| Crystal | Space group | Theory | Result |
|---|---|---|---|
| Au<sub>2</sub>Ag<sub>7</sub> | P-31m, trigonal | r²SCAN | electron occupation of the 4d subshell per silver atom 9.9; band center ε_4d − E<sub>F</sub> of occupied Ag states -4.72 eV; electron occupation of the 5d subshell per gold atom 9.8; band center ε_5d − E<sub>F</sub> of occupied Au states -4.31 eV |
| Y2Fe12As7 | P-6 | r²SCAN | electron occupation of the 4p subshell per arsenic atom 4.1; band center ε_4p − E<sub>F</sub> of occupied As states -4.77 eV |
| AuCuSe<sub>3</sub>S | P2<sub>1</sub>/m, monoclinic | r²SCAN | electron occupation of the 3d subshell per copper atom 9.7; Cu 3d-band center vs. VBM (occupied states) -2.23 eV; electron occupation of the 5d subshell per gold atom 9.3; Au 5d-band center vs. VBM (occupied states) -4.83 eV; electron occupation of the 4p subshell per selenium atom 4.4; Se 4p-band center vs. VBM (occupied states) -3.59 eV |
| AlBe<sub>3</sub>Ta<sub>2</sub> | P6<sub>3</sub>/mmc, hexagonal | r²SCAN | electron occupation of the 5d subshell per tantalum atom 3.9; band center ε_5d − E<sub>F</sub> of occupied Ta states -1.78 eV; electron occupation of the 3p subshell per aluminum atom 2.0; band center ε_3p − E<sub>F</sub> of occupied Al states -3.41 eV |
| Sn<sub>6</sub>FeY<sub>2</sub> | Cmmm, orthorhombic | r²SCAN | electron occupation of the 4d subshell per yttrium atom 2.2; band center ε_4d − E<sub>F</sub> of occupied Y states -2.22 eV; electron occupation of the 3d subshell per iron atom 6.8; band center ε_3d − E<sub>F</sub> of occupied Fe states -2.70 eV; electron occupation of the 5s subshell per tin atom 1.4; band center ε_5s − E<sub>F</sub> of occupied Sn states -7.41 eV |
| Fe<sub>2</sub>La<sub>3</sub>C<sub>6</sub> | P2<sub>1</sub>/m, monoclinic | r²SCAN | electron occupation of the 2p subshell per carbon atom 3.1; band center ε_2p − E<sub>F</sub> of occupied C states -4.87 eV |
| Al<sub>3</sub>Cu<sub>2</sub>NiZr<sub>2</sub>Sc | Amm2, orthorhombic | r²SCAN | electron occupation of the 3d subshell per scandium atom 1.8; band center ε_3d − E<sub>F</sub> of occupied Sc states -1.78 eV; electron occupation of the 4d subshell per zirconium atom 3.2; band center ε_4d − E<sub>F</sub> of occupied Zr states -1.89 eV; electron occupation of the 3d subshell per nickel atom 8.9; band center ε_3d − E<sub>F</sub> of occupied Ni states -2.28 eV |
| ReLuCa<sub>2</sub>O<sub>6</sub> | P2<sub>1</sub>/c, monoclinic | r²SCAN | electron occupation of the 2p subshell per oxygen atom 5.1; O 2p-band center vs. VBM (occupied states) -4.48 eV |
| CoPd3Ge4 | Pm | r²SCAN | electron occupation of the 4p subshell per germanium atom 2.7; band center ε_4p − E<sub>F</sub> of occupied Ge states -3.90 eV |
| Bi<sub>2</sub>PtPd<sub>5</sub> | Pbam, orthorhombic | r²SCAN | electron occupation of the 6p subshell per bismuth atom 3.0; band center ε_6p − E<sub>F</sub> of occupied Bi states -4.86 eV |
| VInTl<sub>2</sub>F<sub>6</sub> | P-1, triclinic | r²SCAN+U | electron occupation of the 5p subshell per indium atom 0.5; In 5p-band center vs. VBM (occupied states) -5.29 eV; electron occupation of the 3d subshell per vanadium atom 3.0; V 3d-band center vs. VBM (occupied states) -2.28 eV; electron occupation of the 2p subshell per fluorine atom 5.6; F 2p-band center vs. VBM (occupied states) -4.76 eV |
| Y2TaRu5Si2 | P4/mbm | r²SCAN | electron occupation of the 4d subshell per yttrium atom 2.1; band center ε_4d − E<sub>F</sub> of occupied Y states -2.35 eV; electron occupation of the 5d subshell per tantalum atom 3.6; band center ε_5d − E<sub>F</sub> of occupied Ta states -2.57 eV; electron occupation of the 4d subshell per ruthenium atom 7.5; band center ε_4d − E<sub>F</sub> of occupied Ru states -2.32 eV |
| PtNi<sub>3</sub>Cr | C2/m, monoclinic | r²SCAN | electron occupation of the 3d subshell per chromium atom 5.0; band center ε_3d − E<sub>F</sub> of occupied Cr states -2.19 eV; electron occupation of the 3d subshell per nickel atom 8.8; band center ε_3d − E<sub>F</sub> of occupied Ni states -2.14 eV; electron occupation of the 5d subshell per platinum atom 9.0; band center ε_5d − E<sub>F</sub> of occupied Pt states -4.08 eV |
| Mo<sub>2</sub>Ti<sub>4</sub>C<sub>3</sub>As<sub>3</sub> | C2/c, monoclinic | r²SCAN | electron occupation of the 3d subshell per titanium atom 2.9; band center ε_3d − E<sub>F</sub> of occupied Ti states -2.93 eV; electron occupation of the 4d subshell per molybdenum atom 5.1; band center ε_4d − E<sub>F</sub> of occupied Mo states -3.56 eV; electron occupation of the 2p subshell per carbon atom 3.3; band center ε_2p − E<sub>F</sub> of occupied C states -4.21 eV |
| CsLaP4O12 | P21 | r²SCAN | electron occupation of the 5p subshell per cesium atom 6.0; Cs 5p-band center vs. VBM (occupied states) -5.61 eV; electron occupation of the 5d subshell per lanthanum atom 1.0; La 5d-band center vs. VBM (occupied states) -3.39 eV; electron occupation of the 4f subshell per lanthanum atom 0.2; La 4f-band center vs. VBM (occupied states) -2.10 eV |
| Al<sub>6</sub>PdSr | P4/mmm, tetragonal | r²SCAN | electron occupation of the 4d subshell per palladium atom 9.3; band center ε_4d − E<sub>F</sub> of occupied Pd states -4.34 eV; electron occupation of the 3p subshell per aluminum atom 2.3; band center ε_3p − E<sub>F</sub> of occupied Al states -3.07 eV |
| BiBa<sub>2</sub> | I4/mmm, tetragonal | r²SCAN+rVV10 | electron occupation of the 5p subshell per barium atom 6.0; band center ε_5p − E<sub>F</sub> of occupied Ba states -14.70 eV; electron occupation of the 6s subshell per bismuth atom 1.9; band center ε_6s − E<sub>F</sub> of occupied Bi states -10.55 eV; electron occupation of the 6p subshell per bismuth atom 4.9; band center ε_6p − E<sub>F</sub> of occupied Bi states -2.09 eV |
| ZnRh<sub>2</sub>Sc<sub>2</sub> | C2/c, monoclinic | r²SCAN | electron occupation of the 3d subshell per scandium atom 1.8; band center ε_3d − E<sub>F</sub> of occupied Sc states -2.28 eV; electron occupation of the 4d subshell per rhodium atom 8.5; band center ε_4d − E<sub>F</sub> of occupied Rh states -2.60 eV; electron occupation of the 3d subshell per zinc atom 9.9; band center ε_3d − E<sub>F</sub> of occupied Zn states -7.28 eV |
| GeBi<sub>2</sub>Po<sub>4</sub> | R-3m, rhombohedral | r²SCAN+rVV10 | electron occupation of the 6p subshell per bismuth atom 2.8; Bi 6p-band center vs. VBM (occupied states) -3.28 eV; electron occupation of the 6p subshell per polonium atom 4.2; Po 6p-band center vs. VBM (occupied states) -2.49 eV |
| Sr<sub>4</sub>Ba<sub>2</sub>Sb<sub>3</sub>F<sub>2</sub> | I4/mmm, tetragonal | r²SCAN+rVV10 | electron occupation of the 2p subshell per fluorine atom 5.8; band center ε_2p − E<sub>F</sub> of occupied F states -8.53 eV |
| CsTl2Cu2F7 | I4/mmm | r²SCAN+U | electron occupation of the 5p subshell per cesium atom 5.9; Cs 5p-band center vs. VBM (occupied states) -5.48 eV; electron occupation of the 6s subshell per thallium atom 1.8; Tl 6s-band center vs. VBM (occupied states) -2.21 eV; electron occupation of the 6p subshell per thallium atom 0.5; Tl 6p-band center vs. VBM (occupied states) -3.04 eV |
| Pt<sub>2</sub>CoFe<sub>5</sub> | I4/mmm, tetragonal | r²SCAN | electron occupation of the 3d subshell per iron atom 6.6; band center ε_3d − E<sub>F</sub> of occupied Fe states -3.27 eV; electron occupation of the 3d subshell per cobalt atom 7.8; band center ε_3d − E<sub>F</sub> of occupied Co states -2.67 eV; electron occupation of the 5d subshell per platinum atom 9.0; band center ε_5d − E<sub>F</sub> of occupied Pt states -4.27 eV |
| UAlNa<sub>2</sub>S<sub>5</sub> | Cmc2<sub>1</sub>, orthorhombic | r²SCAN | electron occupation of the 3p subshell per aluminum atom 1.6; electron occupation of the 6d subshell per uranium atom 2.6; electron occupation of the 5f subshell per uranium atom 2.8; U 5f-band center vs. VBM (occupied states) -1.04 eV; electron occupation of the 3p subshell per sulfur atom 4.6; S 3p-band center vs. VBM (occupied states) -2.05 eV |
| kappa-phase Mo<sub>4</sub>Hf<sub>9</sub>B | - | r²SCAN | electron occupation of the 5d subshell per hafnium atom 2.9; band center ε_5d − E<sub>F</sub> of occupied Hf states -1.82 eV; electron occupation of the 4d subshell per molybdenum atom 5.3; band center ε_4d − E<sub>F</sub> of occupied Mo states -2.15 eV; electron occupation of the 2p subshell per boron atom 2.8; band center ε_2p − E<sub>F</sub> of occupied B states -2.47 eV |